Computed values

| Compound | Space group | Case | Theory | Remark | Result |
|---|---|---|---|---|---|
| H-covered InN(0001) | - | reaction SiH2Cl2(g) + H* → SiH2Cl* + HCl(g) (exchange with a surface group; the molecule's Cl atom bonds to the surface group's H atom, and the rest of the molecule stays on the surface) at a surface In atom, H on three top atoms in four, 1.30 nm² cell | r2SCAN+rVV10 | other bonds change too | zero-point-energy correction to E_a (intermediate as reference) -0.10 eV; ΔE_ZPE of the TS with respect to the separated reactants -0.06 eV; ΔZPE of reaction (separated reactants → separated products) -0.03 eV |
| reaction TiCl4(g) + 3 SiH3CH3(g) → TiSi(s) + 2 SiCl2(g) + 3 H2(g) + 3 CH4(g), per TiCl4 consumed | - | - | ωB97M(2) with measured sublimation enthalpies and rev-vdW-DF2's formation energy of the solid | the same calculation in ωB97M-V missed its lab check | enthalpy of reaction at 298 K 1.72 eV |
| wurtzite AlN with Mg on 8.33% of the cation sites and Zr on 8.33% of the cation sites | - | (0001) film at +3% biaxial strain, one quasi-random Al40Mg4Zr4N48 cell, lowest unconstrained path found for polarization reversal in 48 formula units | LDA | not checked against measurements | polarization switching barrier 61.4 meV per formula unit |
| HF2⁻-mediated Si–Ge bond scission in the SiGe model cluster Si(GeH3)(OH)2-GeH3 in water | - | 6 additional explicit water molecules, 1 M etchant, associative mechanism | r2SCAN-D4/SMD//B3LYP-D4 | this method missed its lab check; the change with temperature is unreliable; ωB97M-V's barriers for Ge and SiGe are far above those from measured etch rates | log10(k_Eyring/s⁻¹) per bond at 80 °C with 1 mol/L etchant 4.2 |
| cubic diamond (C) | - | substitutional gold dopant, charge -1, spin 1, about C3v symmetry, nucleus: C with 4 C at 1.47 to 1.56 Å, 2.66 Å from the atom with the most spin, mean of 3 alike | DD-PBE0 on HSE06 geometries | - | isotropic ¹³C hyperfine coupling constant -7.23 MHz; anisotropic ¹³C HFC A_aniso (A∥ = A_iso + 2A_aniso) 0.35 MHz; local spin population from Voronoi analysis -0.005 electrons |
| a-In2O3 | - | O atom (neighbours In at 2.09 Å (which has 4 O), In at 2.22 Å (6 O), In at 2.24 Å (6 O), In at 2.45 Å (6 O)), sample 7, generated by quenching, no defect introduced, smeared by 1 eV, energy axis anchored to the peak position measured for ZnO | LAK with a full core hole on r2SCAN geometries | such values missed their lab check; a learned potential made the glass | X-ray absorption onset E_onset at the O K edge (0.25 Mb criterion) 531.27 eV; normalized first moment of the O K-edge XAS spectrum over 528–548 eV 537.88 eV; energy of the 1st of 2 peaks in the oxygen K-edge X-ray absorption spectrum 533.7 eV; E_peak (O K-edge XAS, 2nd of 2 peaks) 538.5 eV |
| P21/c Hf0.5Zr0.5O2 co-doped with 3.12% Ga and 3.12% Sc on the cation sublattice, charge-compensated by vacancies on 1.56% of O sites | - | cell and ions relaxed to zero stress, single Hf15Zr15GaScO63 SQS cell | r2SCAN+rVV10 | - | calculated density 7.775 g/cm3; effective polar phonon wavenumber 344 1/cm |
| reaction RhF6* → RhF5* + F* on Si-terminated MnP-type RhSi(011) (axes b < a < c) precovered with 3.8 N(CH3)2 per nm² | - | slab area 1.58 × 10⁻¹⁴ cm² per cell | optB88-vdW//rev-vdW-DF2 | the same calculation in rev-vdW-DF2 missed its lab check on clean surfaces' barriers; the layer rearranges into a higher form than its reference, and a lower one may exist | barrier height from the adsorbed reactant to the transition state 0.18 eV |
| non-centrosymmetric orthorhombic Pca21 Hf0.5Zr0.5O2 with S on 1.56% of the anion positions | - | no applied stress, random alloy modelled by one Hf16Zr16O63S SQS, single-domain, axis convention: 1 the longest axis, 3 parallel to P on the fluorite-referenced branch | LDA | not checked against measurements | stiffness tensor element c11 407 GPa; stiffness tensor element c22 391 GPa; stiffness tensor element c33 370 GPa; stiffness tensor element c23 135 GPa; stiffness tensor element c13 128 GPa; stiffness tensor element c12 172 GPa |
| Ir(100) with adsorbed CHCF2 | - | - | r2SCAN+rVV10//rev-vdW-DF2 | the same calculation in rev-vdW-DF2 missed its lab check | formation energy referenced to gas-phase CH4, HF and H2 2.57 eV |
| a-InGaZnO (In:Ga:Zn = 3:2:1) | - | Ga atom (bonded to 4 O; 3.31 Å from the defect) at an O vacancy holding one H (charge -1; as H on metal; the missing O was bonded to 2 In, 1 Ga and 1 Zn; nearest metals Ga at 1.9 Å, Zn at 2.1 Å, In at 2.2 Å, In at 2.4 Å and In at 3.6 Å) | r2SCAN | such values missed their lab check; a learned potential made the glass; it may ionize in a larger cell; metals trap two of the electrons, and in HSE06 such forms are almost never as stable as charge +1 | quadrupole interaction constant C_Q of the ⁷¹Ga nucleus 16.0 MHz; quadrupole asymmetry parameter η 0.31 |
| uncovered, distorted (100) face of TaN in its cubic phase | - | N atom (bonded to H, C and N, and to Ta of the surface) of intact adsorbed benzotriazole, adsorbed at an areal density of 0.65/nm² | PBEsol ΔSCF on r2SCAN+rVV10 geometries | not checked against measurements; the thin slab distorts; the surface is metastable, as it has a lower form; the slab is probably too thin, so it may be 0.4 eV off | core-level N 1s binding-energy shift (relative to N bonded to H, C and N in gaseous benzotriazole, after adding the adsorbate-free surface's work function) -2.69 eV |
| bare InP(110) facet | - | reaction Si2Cl6 → SiCl3* + SiCl3* (dissociative adsorption; SiCl3 = trichlorosilyl), slab model with a 1.47 nm² lateral cell | r2SCAN+rVV10 | - | zero-point vibrational energy (ZPVE) correction to the reaction energy of the product relative to the separated reactants 0.01 eV |
| 3C-GaP | - | zinc–hydrogen defect pair (Zn_Ga–H_i), charge 0, atom: P with 1 H at 1.41 Å and 3 Ga at 2.36 Å, 1.4 Å from the defect | r2SCAN | - | QTAIM atomic charge of P in the ground state -0.07 e; Bader charge difference Δq of P (defective minus pristine crystal) 0.73 e |
| rhombohedral LaAlO3 | - | calcium–hafnium defect pair (Ca_La–Hf_Al), charge 0, atom: Hf with 6 O at 2.00 to 2.04 Å, part of the defect | r2SCAN ΔSCF | such values missed their lab check, which had only other elements; the frozen core may make Hf's shifts 10 to 20% too large | Hf 4f core-level shift with respect to Hf_Al in the +1 charge state -0.15 eV; Hf 4f BE shift due to initial-state effects, relative to the Hf-on-Al defect at q = +1 -0.16 eV; core-hole screening contribution to the Hf 4f binding-energy shift with respect to substitutional Hf_Al with charge +1 0.01 eV |
| bare GaAs(110) | - | reacted SiH2I2 (split into H2ISi (on As) and I (on Ga)), coverage 0.74 per nm² | r2SCAN on r2SCAN+rVV10 geometries | other products may be lower | ΔE_vac relative to the adsorbate-free surface 0.01 eV |
| an O vacancy with added NH near the interface of amorphous HfO2 on amorphous SiO2 | - | 1.2 Å into the amorphous HfO2 from interface 1 | HSE06 | one site in one model; a nearby site is lower; a lower state of another sort isn't counted; a lower structure may be missing; the passivant doesn't stay bonded at the defect; includes a wider rearrangement of the stack; not checked against measurements | dissociation energy into the defect plus a free NH radical (positive if bound), charge +2 conserved 2.72 eV |
| reaction 2 NiCp(NO)(g) + 5/2 [AlH(CH3)2]2(g) → Ni2Al3(s) + 2 AlCp(g) + 2 CO(g) + 3/2 H2(g) + N2(g) + 8 CH4(g) | - | - | CCSD(T) with measured sublimation enthalpies and rev-vdW-DF2's formation energy of the solid | - | enthalpy of reaction at 298 K -6.91 eV |
| a-InGaZnO4 (low density, 4.75 g/cc) | - | Zn atom (neighbours O at 1.96, 2.00, 2.01 and 2.02 Å; nearest metal Zn at 2.87 Å; 3.45 Å from the defect) at an O vacancy holding one H (charge 0; as H on metal; the missing O was bonded to 2 In and 1 Zn; nearest metals In at 2.1 Å, Zn at 2.5 Å, In at 2.5 Å, Zn at 2.6 Å and Zn at 3.7 Å) | LAK on r2SCAN geometries | not checked against measurements; a learned potential made the glass; the isotropic part lacks core polarization; this form is never the stable one in HSE06 | a_iso(⁶⁷Zn) 9.4 MHz; ⁶⁷Zn HFC tensor principal value of least magnitude 8.7 MHz; intermediate-magnitude principal value of the ⁶⁷Zn hyperfine tensor 8.8 MHz; ⁶⁷Zn hyperfine principal value (largest in magnitude) 10.7 MHz |
| 2H-WSe2 | P63/mmc | O on Se's site next to O on Se's site, 2H polytype, at the measured lattice, charge 0, D3h symmetry, local vibrational mode: the 2nd highest of 4, shared by the defect's O and O | r2SCAN | - | harmonic vibrational frequency 500 1/cm; ω_harm (¹⁸O substituted for ¹⁶O at both defect O atoms) 474 1/cm |
| silicon (100) surface in the 2×1 reconstruction with one hydrogen atom at each end of every dimer | - | etch step (*Si)2(*SiH)Si• + PF5(g) → (*Si)2(*SiH)SiF + PF4(g) (the dangling bond taking F from PF5), simulation box with 1.18 nm² in-plane area | HSE06-D3(BJ)//r2SCAN+rVV10 with a ωB97M-V cluster correction | not checked against measurements | adsorption energy ΔE_ads of the unreacted species (more negative = more strongly bound) -0.18 eV |
| rutile GeO2 | No. 136 | arsenic–arsenic defect pair (As_Ge–As_Ge), charge +1, spin 1/2, about C2v symmetry, nucleus: O with 2 As at 1.81 to 2.01 Å and 1 Ge at 1.95 Å, 2.01 Å from the atom with the most spin, mean of 2 alike | r2SCAN on HSE06 geometries | this charge is never the stable one | ¹⁷O NQCC 9.05 MHz; local spin population from Voronoi analysis 0.084 electrons |
| a-InGaZnO (In:Ga:Zn = 1:4:1) | - | O atom (bonded to 2 Ga and 2 Zn; 3.05 Å from the defect) at an O vacancy (charge 0; the missing O was bonded to 1 In, 1 Ga and 2 Zn; nearest metals Zn at 1.7 Å, In at 1.7 Å, Zn at 1.8 Å, Ga at 2.4 Å and Ga at 3.6 Å) | r2SCAN | not checked against measurements; a learned potential made the glass; with the core hole its sign may differ | initial-state contribution to the O 1s binding energy shift from the average over O atoms in the defect-free film 0.34 eV; initial-state O 1s core-level shift (CLS) from the same atom's binding energy in the pristine structure -0.09 eV |
| monoclinic HfO2 | No. 14 | niobium–sulfur defect pair (Nb_Hf–S_O), lowest-energy configuration for each charge state | HSE06 | the supercell may bias an open shell's anisotropy; not checked against measurements | slope of the defect formation energy versus biaxial strain in the (001) plane (tensile positive) for charge state 0 -243 meV/%; strain derivative of the defect formation energy under uniaxial tension along [100], charge state 0 -15 meV/% |